- Ti (space group P6/mmm), (11-20) surface, thickness t = 9.0 Å: PBEsol surface energy 2.22 J/m² [experimental value: Ti (P63/mmc): mean surface energy = 1.7 J/m²]
- TaW2MoSi8 (space group P2/m), neutral boron in an interstitial position (B_i), 24-site supercell: PBE density of states within about 0.4 eV of the Fermi level 0.198 states/eV per atom
- ThNi2 (space group Fd-3m), neutral boron in an interstitial position (B_i), supercell of 24 atoms, under thorium-rich conditions: PET-OMat-S (machine-learned potential) defect formation energy 0.57 eV
- ordered Cd0.5Hg0.5Se0.5Te0.5 (space group P3m1): SevenNet-0 (machine-learned potential) shear modulus (Hill average) 8.25 GPa, Young's modulus (Hill average) 23.03 GPa, elastic constant C11 47.07 GPa, elastic constant C12 33.50 GPa, elastic constant C13 29.11 GPa, elastic constant C33 55.13 GPa
- WSSe, sheet, under -1% of biaxial strain in its plane: PBE lattice constant a 3.218 Å, height between the outermost atoms 3.278 Å
- marcasite FeTe2 (space group Pnnm), (001) surface, 3.8 Å film: PBEsol net moment 0.48 μB per atom
- Sr2TeSe (space group P4/mmm): PET-OMAD-S (machine-learned potential) volume 33.1 Å³ per atom
- BiSbTe3 (space group R3m), 2D form, 3 ML: r²SCAN+D3(BJ) cleavage energy 0.33 J/m²
- ordered Ta0.5Nb0.5SSe (space group P-6m2), niobium-site scandium (Sc_Nb), 1/4 substitution: PBE+D3(BJ) substitution energy -0.44 eV
- TiNb (space group I41/amd), (110) surface, thickness t = 4.6 Å: PBEsol mean distance to the nearest neighbour 2.594 Å, distance between the film's outermost nuclei 2.093 Å, shortest distance between two atoms 2.582 Å
- SrHBr (space group P4/nmm), (100) surface, thickness t = 8.4 Å: HSE06@PBE calculated band gap 4.84 eV
- Y2PdNiBi2 (space group R3m): mBJ calculated gap between filled and empty levels 0.153 eV